Computed values

Q: What does PBEsol give for a (0001)-oriented surface of tistarite (Ti2O3) (6.9 Å slab)?
A: The work function is 3.13 eV.
As measured, Ti2O3 (R-3c) has a work function of 3.9 eV (single crystal, (10-12) face, UHV cleaved).

Task: estimate the PBE result for a (100) slab of AlGa2Ta (ca. 8 Å thick, outermost aluminum exchanged for thallium).
Answer: work function 4.14 eV

Task: estimate the r²SCAN result for a (110)-oriented orthorhombic Ga4Pt surface (Ccce, #68) (5.0 Å slab).
Answer: work function 4.47 eV

Q: What does revPBE give for a (11-20)-oriented surface of nickeline (NiAs) (9.1 Å slab)?
A: The work function is 4.65 eV.

Q: What does PBE give for a (100) slab of Cu2Sb (ca. 8 Å thick, outermost copper exchanged for manganese)?
A: The work function is 4.21 eV.

Q: What does r²SCAN give for a (010)-oriented orthorhombic NiRuGeSi surface (Pmn21, #31) (11.0 Å slab)?
A: The work function is 4.54 eV.

Q: What does PBE give for a (11-20)-oriented trigonal MoTiC surface (P3m1, #156) (6.0 Å slab)?
A: The work function is 3.52 eV.

Q: What does PBEsol give for a (100)-oriented monoclinic ordered W0.5Mo0.5Si2 surface (C2/m, #12) (11.7 Å slab)?
A: The work function is 4.49 eV.

Task: estimate the PBE result for a (001)-oriented B27 TiSi surface (4.9 Å slab).
Answer: work function 4.34 eV

Task: estimate the PBEsol result for a (111)-oriented body-centered cubic Ta surface (5.7 Å slab).
Answer: work function 3.74 eV
Experimentally, it has a work function of 3.95 eV (bcc, single crystal, (111) face).

Q: What does r²SCAN give for a (110)-oriented orthorhombic NiCoGeSi surface (Pmm2, #25) (6.7 Å slab)?
A: The work function is 4.77 eV.

Q: What does LDA give for a 2D slab of YCl?
A: The work function is 4.95 eV.

Task: estimate the PBE result for a (110)-oriented alpha-Cr surface (4.0 Å slab) (remark: doubtful).
Answer: work function 3.71 eV
Measurements on Cr (bcc, Im-3m) find a work function of 4.6 eV.

Q: What does PBEsol give for a 2D slab of monoclinic AsNbS4 (Cm, #8) (1 monolayer) (remark: doubtful)?
A: The work function is 6.00 eV.

Q: What does PBEsol give for a (100)-oriented tetragonal Mn2Sb surface (P4/nmm, #129) (7.7 Å slab) (remark: not the ground state)?
A: The work function is 4.29 eV.

Q: What does PBE give for a (110)-oriented B2 MnNi surface (4.1 Å slab)?
A: The work function is 4.39 eV.

Q: What does PBEsol give for a (001)-oriented monoclinic Bi2In2Ni3 surface (C2/m, #12) (5.1 Å slab)?
A: The work function is 4.20 eV.

Q: What does PBE give for a (001) slab of Al2GaTi3 (~14 Å thick ({101} of the parent tetragonal lattice))?
A: The work function is 4.37 eV.

Q: What does PBEsol give for the (010) surface of GeSi4C (Imm2) (7.2 Å film)?
A: The work function is 4.86 eV.

Q: What does PBEsol give for a (010)-oriented orthorhombic Ti3CN2 surface (Immm, #71) (8.5 Å slab)?
A: The work function is 3.23 eV.

Q: What does rev-vdW-DF2 give for a 2D slab of monoclinic FeMnCl4 (C2/m, #12) (2-layer)?
A: The work function is 5.78 eV.

Q: What does PBE give for a (001)-oriented cubic MnS2 surface (Pa-3, #205) (5.5 Å slab) (remark: doubtful)?
A: The work function is 4.64 eV.

Task: estimate the revPBE result for a (110)-oriented monoclinic SnIn6 surface (C2/m, #12) (9.7 Å slab).
Answer: work function 3.74 eV

Task: estimate the PBE result for the (010) surface of Ti2SiTe6 (C2/m) (5.4 Å film).
Answer: work function 4.83 eV

Q: What does PBE give for a (110)-oriented tetragonal NbP surface (I41md, #109) (4.7 Å slab)?
A: The work function is 4.61 eV.

Task: estimate the r²SCAN result for a (11-20)-oriented trigonal SnSeTe surface (P3m1, #156) (8.3 Å slab).
Answer: work function 4.92 eV

Q: What does PBE give for a (11-20)-oriented trigonal Li2F surface (P-3m1, #164) (5.8 Å slab)?
A: The work function is 2.54 eV.

Task: estimate the LDA result for a (100)-oriented bct In surface (3.8 Å slab).
Answer: work function 3.95 eV
In experiments on In (I4/mmm), the work function is 4.06 eV (photoemission).

Task: estimate the rVV10 result for a (001)-oriented orthorhombic NiSi surface (Pmmn, #59) (18.7 Å slab).
Answer: work function 4.66 eV
Experiment gives NiSi (Pnma) a work function of 4.82 eV.

Q: What does PBE give for a (11-20)-oriented rhombohedral CoNiSi4 surface (R-3m, #166) (3.8 Å slab)?
A: The work function is 4.61 eV.

Q: What does revPBE give for the (0001) surface of hcp Li (P63/mmc) (5.0 Å film)?
A: The work function is 3.48 eV.
Measurements on Li (bcc, Im-3m) find a work function of 2.93 eV (298 K).

Q: What does PBEsol give for the (010) surface of ZrTiNbN3 (Imm2) (4.4 Å film)?
A: The work function is 2.72 eV.